Computed values

At the r²SCAN level, HfMnRuRh (F-43m) shows a closest Hf–Rh contact distance of 2.72 Å, a closest Hf–Ru contact distance of 2.72 Å and a closest Mn–Ru contact distance of 2.72 Å.
At the r²SCAN level, VCrNiPt (Pmmm) shows a plasma frequency of 4.47 eV, a Fermi-surface rms average of vF of 3.70 ×10⁵ m/s, a ρ0λ product of 9.92 ×10⁻¹⁶ Ω m², a plasma frequency along the direction where it is lowest of 3.91 eV, a largest principal value of ωp of 5.31 eV and a ρλ product along the best axis of 7.10 ×10⁻¹⁶ Ω m².
According to r²SCAN, Ti5WPd4 (P4/mmm) has a DOS at EF with SOC of 0.90 per eV per atom.
According to r²SCAN, Y6SeO12 (R-3) has an average Y Bader charge of 2.23 e, an average Se Bader charge of 2.80 e and an average O Bader charge of -1.35 e.
At the r²SCAN level, Ba2In2Sn7 (C2/m) shows a ρλ along the worst axis of 47.5 ×10⁻¹⁶ Ω m².
At the r2SCAN+rVV10 level, MoSe4Cl (P-1) shows a Cl NQCC (absolute value) of 27.8 MHz and a highest NQR transition frequency for Cl of 14.1 MHz.
At the r²SCAN level, Ba2Pt6AlP (R-3m) shows a closest Pt–P contact distance of 2.37 Å, a closest Pt–Al contact distance of 2.53 Å and a closest Ba–Pt contact distance of 3.35 Å.
At the r2SCAN+rVV10 level, Na2SiO2(OH)2·5H2O (P2_1) shows an elastic stiffness constant C44 of 18.7 GPa, an elastic stiffness constant C55 of 15.0 GPa, an elastic stiffness constant C66 of 17.1 GPa, an elastic stiffness constant C15 of -3.4 GPa, an elastic stiffness constant C25 of 1.0 GPa and an elastic stiffness constant C35 of -0.6 GPa.